Q: What does r²SCAN+rVV10 give for NbRb₃S₂Te₂ (space group Fmm2, #42)?
A: The average electron effective mass is 1.04 mₑ.

Task: estimate the DFT (PBEsol) result for molybdenum at the hafnium position (Mo_Hf) in HfYBa₂O₆ (space group Fm-3m, #225) (1 in 4) (remark: doubtful).
Answer: ΔE_sub -0.23 eV

Task: estimate the SG4 result for Pb₅SSe₂Te₂ (100) (space group Imm2, #44) (8.8 Å film).
Answer: ionization potential (IP) 4.36 eV

Task: estimate the hybrid DFT (HSE06) result for SnSr₂O₄ (110) (space group Cmce, #64) (13.0 Å film).
Answer: nearest-neighbor distance averaged over all atoms 2.133 Å, geometric slab thickness excluding atomic radii 12.27 Å and minimum interatomic distance 1.950 Å